Computed values

ZnIn4As4S in R3m by r²SCAN -> lowest ω_opt(Γ) (< 0 if imaginary) 32.20 cm-1
CdNi2AuN (cadmium nickel gold nitride) in P4/mmm by PBEsol+DMFT -> highest long-lived on-site d-electron moment in the paramagnetic (PM) phase 0.144 μ_B, maximum equal-time d-shell moment 1.047 μ_B, quasiparticle mass enhancement 1.537